PET-OMat-S (machine-learned potential) gives SrCu2Al9 in P6/mmm a C44 of 21.65 GPa, a Poisson's ratio (Hill) of 0.336, a polycrystalline P-wave velocity of 5.413 km/s, a shear sound speed (polycrystalline) of 2.688 km/s and an elastic Debye temperature θD of 339.8 K.

MACE-MPA-0 (machine-learned potential) predicts that SrTa2Si2C in P4/mmm has a C44 of 53.54 GPa, a Poisson's ratio (Hill) of 0.279, a polycrystalline P-wave velocity of 5.196 km/s, a shear sound speed (polycrystalline) of 2.877 km/s and an elastic Debye temperature θD of 364.3 K.

SevenNet-l3i5 (machine-learned potential) predicts that Ti3GaN2 in P63/mmc has a C44 of 91.93 GPa, a Poisson's ratio (Hill) of 0.303, a polycrystalline P-wave velocity of 7.849 km/s, a shear sound speed (polycrystalline) of 4.171 km/s and an elastic Debye temperature θD of 607.9 K.

PET-MAD-S 1.6 (machine-learned potential) gives TaNbInC in P-6m2 a C44 of 79.04 GPa, a Poisson's ratio (Hill) of 0.269, a polycrystalline P-wave velocity of 4.582 km/s, a shear sound speed (polycrystalline) of 2.578 km/s and an elastic Debye temperature θD of 340.9 K.